GaN (space group P63mc) doped with 1.2×10²¹ cm⁻³ Be (2.78% of the Ga sublattice), periodic array of neutral dopants, at the undoped r2SCAN lattice, no spin-orbit coupling
functional: HSE06 on r²SCAN geometries
remark: this method missed its lab check
c-axis optical mass m*_opt (undoped host, rigid bands, same hole concentration): 1.34 mₑ
rigid-band in-plane (⊥ c) optical effective mass of the undoped host at the same hole density: 1.37 mₑ

wurtzite AlN with B on 25% of the cation sites, with the dopants filling whole columns along c, stress-free, Al36B12N48 cell
functional: r²SCAN+rVV10
effective coordination of Al atoms: 4.0
mean bond length at Al sites: 1.872 Å
effective coordination of B atoms: 3.8
mean bond length at B sites: 1.633 Å
effective coordination of N atoms: 3.5
mean bond length at N sites: 1.777 Å

Cu2O(100) surface bearing 5.6 bridging OH groups per nm², representing the native oxide of copper, reaction C6H6N* + H* → aniline at a full inhibitor layer of aniline (bound by aniline + OH* → C6H6N* + H2O; 4.2 per nm²), 1.43 nm² cell
functional: r²SCAN+rVV10
remark: this method missed its lab check on layers' densities and losses
ΔE_rxn to the adsorbed products: 1.37 eV
energy of reaction to the separated products: 3.20 eV
energy of desorption of the volatile product: 1.82 eV

isolated Ne⁰–Sn⁰ atom pair, lowest electronic state found, spin-unrestricted
functional: scalar-relativistic r²SCAN
total spin squared ⟨S²⟩ at an interatomic distance of 0.2 Å: 0.00
total spin squared ⟨S²⟩ at an interatomic distance of 0.25 Å: 0.00
total spin squared ⟨S²⟩ at an interatomic distance of 0.3 Å: 0.00
total spin squared ⟨S²⟩ at an interatomic distance of 0.35 Å: 0.00
total spin squared ⟨S²⟩ at an interatomic distance of 0.4 Å: 0.00
total spin squared ⟨S²⟩ at an interatomic distance of 0.45 Å: 0.00

O-covered Mo(110) (0.50 ML, threefold sites, 2×1), surface Mo atom (bonded to O and 10 Mo, and to 2 C of the adsorbate; 1.0 Å below the adsorbate-free surface's top heavy atom) beside intact adsorbed (benzene)(1,3-cyclohexadiene)ruthenium, coverage 0.89 per nm²
functional: RPBE ΔSCF on r²SCAN+rVV10 geometries
remark: its lab check passed, but had no case like this; partly dissociated, with a bond stretched by over 18%; at best metastable, as a reacted form is lower
Mo 3d5/2 core-electron binding energy (CEBE) from EF on a scale anchored to one measured line: 227.97 eV
ΔEB(Mo 3d5/2) relative to the substrate line: 0.07 eV

orthorhombic YF3, Sn replacing Y, in the growth that favours it most, with chemical potentials relative to the elements of -0.88 eV for Sn and -8.32 eV for Y
functional: r²SCAN with HSE06 band edges
remark: not checked against measurements
E_form at the VBM (q = +1): -3.75 eV
E_form at the VBM (q = 0): 1.46 eV
E_form at the VBM (q = -1): 6.19 eV
E_form at the VBM (q = -2): 15.44 eV
E_form at the VBM (q = -3): 24.97 eV
energy of defect formation with the Fermi level at the gap centre: 1.06 eV

hydroxylated m-HfO2(-111) (2.3 nm⁻² terminal OH, 2.3 nm⁻² bridging OH) with 1.5 nm⁻² adsorbed HF, 1.31 nm² cell
functional: r²SCAN+rVV10
mean QTAIM (Bader) atomic charge in the starting surface, surface O subsequently bonded to 1 added H: -1.25 e
Q_Bader (mean, after modification) of surface O bonded to 1 added H: -1.27 e

interstitial H in amorphous InGaZnO4 of low density (4.75 g/cm³), charge +1, as a hydroxyl whose O is bonded to Zn at 1.96 Å, Zn at 2.02 Å, In at 2.52 Å, with the next O 3.31 Å from H
functional: DFT (r2SCAN)
remark: a learned potential made the glass; this method's wavenumbers just missed their lab check
harmonic O–H stretch wavenumber: 3805 cm^-1
oxygen–hydrogen bond length: 0.963 Å
H Bader charge: 0.59 e

Si–N bond cleavage in Si(OH)3-NH2 (a silicon nitride cluster model) by OH⁻ with N(CH3)4⁺ in aqueous solution, 3 further explicit waters, etchant at 1 mol/L, its parts already together, associative path
functional: ωB97M-V/SMD//B3LYP-D4
remark: this method missed its lab check
G(reactant complex) − G(separated reactants) at 25 °C: -11.8 kJ/mol
relative Gibbs energy of TS1 (Si-O formation, 25 °C, separated reactants taken as zero): 37.2 kJ/mol
ΔG of the first intermediate (adduct) vs. separated reactants at 25 °C: 16.7 kJ/mol
G(TS2) − G(separated reactants) for H transfer at 25 °C: 24.5 kJ/mol
Gibbs free energy of the second intermediate (adduct) relative to the separated reactants at 25 °C: -0.7 kJ/mol
G(INT3, adduct) − G(separated reactants) at 25 °C: -9.3 kJ/mol

amorphous SiO2 with 4.1×10¹⁴ OH/cm², bis(ethylcyclopentadienyl)ruthenium adsorbed on a full inhibitor layer of trimethoxy(phenyl)silane (bound by SiPh(OMe)3 + H* → SiC8H11O2* + CH4O; 2.1 per nm²), 1.45 nm² cell, gas at 10 Pa
functional: transition-state theory on optB88-vdW//r²SCAN+rVV10
remark: not checked against measurements; one patch of a glass that a learned potential made; the slab has a lower form; with estimated vibrations
log10(equilibrium coverage) of the molecularly adsorbed species at 250 °C, as a fraction of sites and with reactions neglected: -5.9

atomic Cl adsorbed on β-Si3N4(0001) with 6.0 NH2 and 6.0 NH per nm², coverage 0.67 per nm²
functional: r²SCAN+rVV10
remark: a self-trapped state could be lower; the gap nearly closes, so it's sensitive to the cell and method
q_ads (Bader, net): -0.78 e
shift in the local vacuum level above the surface upon adsorption: 1.54 eV
absolute Hirshfeld spin moment of the adsorbate: 0.01 μB

polar orthorhombic (Pca21) Hf0.5Zr0.5O2 with V on 6.25% of the cation sites and N on 3.12% of the anion sites, stress-free, one quasi-random Hf15Zr15V2O62N2 cell, uniform polarization reversal through the tetragonal structure
functional: r²SCAN+rVV10
average displacement of the anions with respect to the cations: 0.530 Å
effective charge per anion over the polarisation reversal path: -1.95 e